Relaxed structures from a DFT study of the recoil ejection of Cl from the surface of Ge(111), with one Cl on each top Ge atom

They can include metastable forms, forms that only their symmetry keeps from distorting, and reference structures, such as a clean host or a free molecule. Many lattices were held, and may come from another functional. Learned potentials proposed many of the starting structures, and made any amorphous part.

A slab (18 Cl, 108 Ge and 18 H atoms), relaxed in r2SCAN with the first 54 atoms held:
144
Lattice="5.9999 10.3921 0 -17.9996 10.3921 0 0 0 25" pbc="T T F"
H 0 0 2
H -6 3.464 2
H -2 3.464 2
H 2 3.464 2
H -12 6.928 2
H -8 6.928 2
H -4 6.928 2
H 0 6.928 2
H 4 6.928 2
H -14 10.392 2
H -10 10.392 2
H -6 10.392 2
H -2 10.392 2
H 2 10.392 2
H -12 13.856 2
H -8 13.856 2
H -4 13.856 2
H -10 17.32 2
Ge 0 0 3.541
Ge -6 3.464 3.541
Ge -2 3.464 3.541
Ge 2 3.464 3.541
Ge -12 6.928 3.541
Ge -8 6.928 3.541
Ge -4 6.928 3.541
Ge 0 6.928 3.541
Ge 4 6.928 3.541
Ge -14 10.392 3.541
Ge -10 10.392 3.541
Ge -6 10.392 3.541
Ge -2 10.392 3.541
Ge 2 10.392 3.541
Ge -12 13.856 3.541
Ge -8 13.856 3.541
Ge -4 13.856 3.541
Ge -10 17.32 3.541
Ge -4 2.309 4.357
Ge 0 2.309 4.357
Ge -10 5.773 4.357
Ge -6 5.773 4.357
Ge -2 5.773 4.357
Ge 2 5.773 4.357
Ge -16 9.237 4.357
Ge -12 9.237 4.357
Ge -8 9.237 4.357
Ge -4 9.237 4.357
Ge 0 9.237 4.357
Ge 4 9.237 4.357
Ge -14 12.701 4.357
Ge -10 12.701 4.357
Ge -6 12.701 4.357
Ge -2 12.701 4.357
Ge -12 16.165 4.357
Ge -8 16.165 4.357
Ge -3.996 2.307 6.793
Ge 0.004 2.307 6.793
Ge -9.996 5.771 6.793
Ge -5.996 5.772 6.793
Ge -1.997 5.771 6.793
Ge 2.003 5.771 6.793
Ge -15.996 9.236 6.793
Ge -11.996 9.235 6.793
Ge -7.996 9.235 6.793
Ge -3.996 9.236 6.793
Ge 0.003 9.235 6.793
Ge 4.003 9.235 6.793
Ge -13.996 12.699 6.793
Ge -9.996 12.699 6.793
Ge -5.996 12.699 6.793
Ge -1.996 12.7 6.793
Ge -11.996 16.164 6.793
Ge -7.996 16.163 6.793
Ge -1.996 1.153 7.613
Ge -7.996 4.617 7.613
Ge -3.996 4.617 7.613
Ge 0.004 4.616 7.613
Ge -13.996 8.081 7.613
Ge -9.996 8.08 7.613
Ge -5.996 8.081 7.613
Ge -1.996 8.081 7.613
Ge 2.004 8.081 7.613
Ge -15.996 11.545 7.613
Ge -11.996 11.545 7.613
Ge -7.996 11.545 7.613
Ge -3.996 11.545 7.613
Ge 0.004 11.545 7.613
Ge -13.996 15.009 7.613
Ge -9.996 15.009 7.613
Ge -5.996 15.009 7.613
Ge -11.996 18.473 7.613
Ge -1.994 1.151 10.064
Ge -7.994 4.615 10.064
Ge -3.994 4.616 10.064
Ge 0.006 4.615 10.064
Ge -13.994 8.08 10.063
Ge -9.994 8.079 10.064
Ge -5.994 8.079 10.063
Ge -1.994 8.08 10.063
Ge 2.006 8.079 10.064
Ge -15.994 11.543 10.064
Ge -11.994 11.544 10.064
Ge -7.994 11.543 10.064
Ge -3.994 11.543 10.064
Ge 0.006 11.544 10.064
Ge -13.994 15.007 10.064
Ge -9.993 15.008 10.064
Ge -5.994 15.007 10.064
Ge -11.994 18.471 10.064
Ge -5.994 3.461 10.84
Ge -1.994 3.461 10.84
Ge -11.994 6.925 10.84
Ge -7.994 6.925 10.84
Ge -3.994 6.925 10.84
Ge 0.006 6.925 10.84
Ge -17.994 10.388 10.84
Ge -13.993 10.389 10.84
Ge -9.994 10.389 10.84
Ge -5.994 10.388 10.84
Ge -1.994 10.389 10.84
Ge 2.006 10.389 10.84
Ge -15.994 13.853 10.84
Ge -11.993 13.853 10.84
Ge -7.994 13.853 10.84
Ge -3.994 13.853 10.84
Ge -13.994 17.317 10.84
Ge -9.993 17.317 10.84
Cl -5.989 3.457 13.001
Cl -1.989 3.458 13.001
Cl -11.989 6.922 13.001
Cl -7.988 6.922 13.001
Cl -3.989 6.923 13.001
Cl 0.011 6.922 13.001
Cl -17.989 10.386 13.001
Cl -13.988 10.386 13.001
Cl -9.989 10.387 13.001
Cl -5.989 10.386 13.001
Cl -1.989 10.386 13.001
Cl 2.011 10.387 13.001
Cl -15.988 13.85 13.001
Cl -11.988 13.849 13.001
Cl -7.989 13.85 13.001
Cl -3.989 13.85 13.001
Cl -13.988 17.314 13.001
Cl -9.989 17.315 13.001
